First-principles data

DD-PBE0 on HSE06 geometries predicts that Be on Al's site next to Ti on Al's site in wurtzite AlN (P63mc) (charge -1, spin 1/2, about Cs symmetry, nucleus: Al with 4 N at 1.85 to 1.90 Å, 3.22 Å from the atom with the most spin, mean of 2 alike) (remark: the sign means little, as η is near 1) has a ²⁷Al nuclear quadrupole coupling constant (NQCC) of -2.33 MHz.
r²SCAN on HSE06 geometries predicts that the (Ga(Al) + O(i)) complex in α-alumina (charge -1, spin 1/2, about C1 symmetry, nucleus: Al with 7 O at 1.86 to 2.15 Å, 1.98 Å from the atom with the most spin, mean of 2 alike) (remark: this charge is never the stable one) has a ²⁷Al nuclear quadrupole coupling constant (NQCC) of 2.14 MHz and a ∫(ρ↑ − ρ↓) dV over the atom's Voronoi cell of -0.007 electrons.